| crystal | space group | system | functional | remark | result |
|---|---|---|---|---|---|
| SbTeSe3 | P21/m, no. 11 | at 3 GPa | r2SCAN | doubtful: the cell's symmetry or starting geometry may have kept it from a lower structure | DOS within ~0.2 eV of E_F 0.335 states/eV per atom |
| BaBiF6 | R-3m, no. 166 | at 8 GPa | PBEsol | - | DOS within ~0.2 eV of E_F 0.371 states/eV per atom |
| Ti5Co4Al | P4/mmm, no. 123 | - | AM05 | doubtful | DOS within ~0.2 eV of E_F 1.093 states/eV per atom; degree of spin polarisation around E_F 8.84 % |
| β1-Cu3Al | - | - | PBEsol | - | DOS within ~0.2 eV of E_F 0.266 states/eV per atom; Fermi-surface average of v_F 11.80 10⁵ m/s |